{"formula": "half-monolayer (2×1) phase of O in triply coordinated sites on Mo(110)", "case": "O atom (in CO; bonded to C) of reacted tricarbonyl(2,3-dimethylbutadiene)ruthenium (split into C8H10O2Ru (on Mo and O) and CO (on Mo)), adsorption density 0.89 nm⁻²", "xc": "PBEsol ΔSCF on r2SCAN+rVV10 geometries", "remark": "its lab check passed, but had no case like this; other products may be lower", "core-level O 1s binding energy (from the Fermi level, calibrated to one measured line) [eV]": 531.42}
{"formula": "surface-hydroxylated m-HfO2(-111) (2.3 OH_t and 2.3 OH_br per nm²)", "case": "surface O atom (bonded to 3 Hf, and to Si of the adsorbate; 1.2 Å below the adsorbate-free surface's top heavy atom) beside intact adsorbed Si(OEt)4, adsorption density 0.76 nm⁻²", "xc": "PBEsol ΔSCF on r2SCAN+rVV10 geometries", "remark": "its lab check passed, but had no case like this", "core-level O 1s binding energy (from the vacuum level of the adsorbate-free surface, calibrated to one measured line) [eV]": 535.59, "core-level O 1s binding-energy shift (relative to the substrate's own line) [eV]": 0.24}
{"formula": "bare amorphous InGaZnO4", "case": "surface O atom (bonded to Ga, and to Zr of the adsorbate; 0.3 Å above the adsorbate-free surface's top heavy atom) beside reacted ZrCp(NMe2)3 (split into C9H17N2Zr (on O and Zn) and C2H6N (on Ga)), coverage 0.86 per nm²", "xc": "PBEsol ΔSCF on r2SCAN+rVV10 geometries", "remark": "its lab check passed, but had no case like this; one small patch, and a learned potential made the glass; other products may be lower", "core-level O 1s binding energy (from the vacuum level of the adsorbate-free surface, calibrated to one measured line) [eV]": 536.47, "core-level O 1s binding-energy shift (relative to the substrate's own line) [eV]": 0.39}
{"formula": "m-phase ZrO2(010) film between TiN(001) contacts with 5.5 added oxygen atoms per square nanometer", "case": "O atom (bonded to 2 Ti at 1.93 to 2.07 Å and 1 Zr at 2.13 Å; 2.0 Å into the monoclinic ZrO2(010) from the electrode's outer plane) in a stack", "xc": "LAK ΔSCF on r2SCAN geometries", "remark": "atoms' shifts narrowly missed their lab check; one small model of the interface; the oxide's binding energies are probably too high", "core-level O 1s binding energy (from the Fermi level, calibrated to one measured line) [eV]": 529.70}
{"formula": "hydroxylated anatase TiO2(001), with 4.7 terminal OH per nm²", "case": "surface O atom (bonded to 2 Ti; 0.9 Å below the surface's top heavy atom; one of 6 alike)", "xc": "PBEsol ΔSCF on r2SCAN+rVV10 geometries", "remark": "the real surface's full reconstruction is left out", "core-level O 1s binding energy (from the vacuum level, calibrated to one measured line) [eV]": 535.77, "core-level O 1s binding-energy shift (relative to the substrate's own line) [eV]": 0.09}
{"formula": "silanol-terminated SiO2 (α-cristobalite, (101) face) with 4.9 single ≡Si–OH sites per nm²", "case": "surface O atom (bonded to Si; accepting an H bond from N, accepting an H bond from O; level with the adsorbate-free surface's top heavy atom) beside reacted Zr(NMe2)4 (turned into C8H26N4Zr (with H2 from the slab, on O)), adsorption density 0.61 nm⁻²", "xc": "HSE06 ΔSCF on r2SCAN+rVV10 geometries", "remark": "its lab check passed, but had no case like this; other products may be lower", "core-level O 1s binding energy (from the vacuum level of the adsorbate-free surface, calibrated to one measured line) [eV]": 534.93, "core-level O 1s binding-energy shift (relative to the substrate's own line) [eV]": -3.02}
{"formula": "hydroxylated wurtzite ZnO(0001) with a bridging OH density of 5.6 × 10¹⁴ cm⁻²", "case": "surface O atom (bonded to H and Zn, and to Hf of the adsorbate; donating an H bond to O; 0.5 Å above the adsorbate-free surface's top heavy atom) beside the adsorbed product of the step O-H* + Hf(NMe2)4 → O-Hf(NMe2)3* + HNMe2, adsorption density 0.92 nm⁻²", "xc": "PBEsol ΔSCF on r2SCAN+rVV10 geometries", "remark": "its lab check passed, but had no case like this; the slab has an unscreened polarization field; the slab's own field lowers the top's lines by roughly 0.2 eV against the substrate's; the product may have lower forms", "core-level O 1s binding energy (from the vacuum level of the adsorbate-free surface, calibrated to one measured line) [eV]": 534.39, "core-level O 1s binding-energy shift (relative to the substrate's own line) [eV]": 0.86}
{"formula": "OH/H-terminated Si(100)-(2×1) (one of each per dimer, all OH on the same side of the dimer row)", "case": "surface O atom (bonded to Si, and to Mo of the adsorbate; level with the adsorbate-free surface's top heavy atom) beside the adsorbed product of the step O-H* + MoO2Cl2 → O-MoO2Cl* + HCl, adsorption density 0.85 nm⁻²", "xc": "HSE06 ΔSCF on r2SCAN+rVV10 geometries", "remark": "its lab check passed, but had no case like this; the product may have lower forms", "core-level O 1s binding energy (from the vacuum level of the adsorbate-free surface, calibrated to one measured line) [eV]": 536.14}
{"formula": "hydroxylated MgO(111) surface with 13.1 bridging OH groups per nm²", "case": "surface O atom (bonded to 3 Mg, and to Mg of the adsorbate; 0.1 Å above the adsorbate-free surface's top heavy atom; one of 2 alike) beside the adsorbed product of the step O-H* + O-Mg(C5H5)* → (O)2Mg* + CpH (earlier: MgCp2 binds at O-H and loses Cp as CpH), adsorption density 1.09 nm⁻²", "xc": "PBEsol ΔSCF on r2SCAN+rVV10 geometries", "remark": "its lab check passed, but had no case like this; the product may have lower forms", "core-level O 1s binding energy (from the vacuum level of the adsorbate-free surface, calibrated to one measured line) [eV]": 531.81, "core-level O 1s binding-energy shift (relative to the substrate's own line) [eV]": -0.56}
{"formula": "clean RuAl(110)", "case": "O atom (bonded to C) of intact adsorbed Co(CO)3(NO), adsorption density 1.00 nm⁻²", "xc": "PBEsol ΔSCF on r2SCAN+rVV10 geometries", "remark": "its lab check passed, but had no case like this; at best metastable, as a reacted form is lower; a charge-transfer final state, so the main line may lie higher", "core-level O 1s binding energy (from the Fermi level, calibrated to one measured line) [eV]": 532.50}
{"formula": "clean (0001) surface of ruthenium", "case": "O atom (bonded to H and C) of intact adsorbed HCOOH, adsorption density 0.99 nm⁻²", "xc": "RPBE ΔSCF on r2SCAN+rVV10 geometries", "remark": "at best metastable, as a reacted form is lower", "core-level O 1s binding energy (from the Fermi level, calibrated to one measured line) [eV]": 533.16}
{"formula": "Si0.5Ge0.5(100), with OH on each dimer's Si and H on its Ge, on alternate sides of the row", "case": "surface O atom (bonded to Si, and to Mo of the adsorbate; level with the adsorbate-free surface's top heavy atom) beside the adsorbed product of the step O-H* + MoO2Cl2 → O-MoO2Cl* + HCl, coverage 0.82 per nm²", "xc": "HSE06 ΔSCF on r2SCAN+rVV10 geometries", "remark": "its lab check passed, but had no case like this; one random arrangement of the alloy; the product may have lower forms; less sure, as electrons probably drifted into a level that the hole pulls down", "core-level O 1s binding energy (from the vacuum level of the adsorbate-free surface, calibrated to one measured line) [eV]": 536.50}